r²SCAN predicts that the (110) surface of LaBi2 (Cmce) (4.6 Å film) (remark: doubtful: it includes the strain energy of another functional's geometry) has an E_surf of 0.39 J m⁻².
WC predicts that the Hf(Sc) defect in cubic scandium mononitride (1 out of 16) has an average DOS within approximately ±0.4 eV of the Fermi level of 0.069 states/eV per atom.
revPBE+D3(BJ) predicts that a sheet of Sb2Te3 (R-3m) (1 layer) has an electron affinity of 4.00 eV.
GGA-PBEsol predicts that a (110) slab of cubic cadmium telluride (F-43m) (film thickness 4.5 Å) has an electron affinity of 3.32 eV. Experimentally, CdTe (F-43m) has an electron affinity of 4.28 eV (p-type).
r2SCAN+D4 gives a (100) slab of ordered Hg0.2Zn0.8Se0.8Te0.2 (Imm2) (film thickness 4.2 Å) a calculated band gap of 1.99 eV.
GGA-PBE predicts that a (001) slab of lithium germanide LiGe (I4_1/amd) (film thickness 22.9 Å) has an average DOS within approximately ±0.2 eV of the Fermi level of 0.190 states/eV per atom.
GGA-PBE predicts that the platinum palladium silicide PtPdSi2 (P2_1/m) has a minimum optical phonon frequency ω_min at the Γ point (imaginary modes negative) of 58.73 1/cm.
GGA-PBEsol gives a slab model of the (0001) surface of metallic lithium (≈10 Å thick, Li → Sc substitution at the outermost Li sites) an average nearest-neighbor distance ⟨dNN⟩ of 3.053 Å, a thickness d from the bottommost to the topmost atom of 7.779 Å and a substituent–host nearest-neighbor distance in the film of 3.118 Å.
r²SCAN gives a (100) slab of lanthanum osmium silicide LaOs2Si2 (I4/mmm) (film thickness 4.2 Å) an average DOS within approximately ±0.2 eV of the Fermi level of 1.023 states/eV per atom.
revPBE+D3(BJ) gives C substituting for N in In2NP (P3m1) (1 in 9) (remark: doubtful) a net spin magnetisation per cell of 0.000 μ_B and a maximum spin magnetic moment on a single atom of 0.000 μ_B.
GGA-PBE gives a (001) slab of potassium nickel sulfide KNiS2 (C2/c) (film thickness 10.2 Å) an E_surf of 0.40 J m⁻².
PBE+D3(BJ) gives the hafnium zirconium sulfide Hf2ZrS6 (R-3) a cell parameter a of 6.252 Å and a unit-cell parameter c of 17.23 Å.
GGA-PBE predicts that a neutral Nb vacancy in a sheet of NbSe2 (36-atom cell, Se-rich) (remark: doubtful: it includes the strain energy of another functional's geometry) has an E_f of 2.17 eV.
GGA-PBE predicts that the P(Te) defect (next to 2 Mn and 2 Zn) in manganese nickel zinc telluride MnNiZn2Te4 (Pmm2) (+2% equibiaxial strain parallel to (001), a {001} plane of the underlying tetragonal lattice, P doping level 6.25%) (remark: doubtful) has a cell parameter a of 4.404 Å, a lattice parameter b of 8.758 Å, a unit-cell parameter c of 5.840 Å, an average bond length at the dopant site (4 nearest neighbors) of 2.375 Å and a change in average atomic volume of -1.877 %.
GGA-PBE gives a slab model of the (10-11) surface of LaGa2 intermetallic (≈9 Å thick, Ga → Li substitution at the outermost Ga sites) a workfunction of 2.84 eV.
GGA-PBEsol gives a (100) slab of ordered In0.75Ga0.25Te0.5Se0.5 (C2) (film thickness 4.1 Å) an E_surf of 0.23 J m⁻².